orthorhombic V$_{4}$MoWMnFe (space group Pmm2, no. 25), m/n superlattice, m = 1, n = 1 / GGA-PBEsol / mean distance from W to its 14 nearest neighbours: 2.757 Å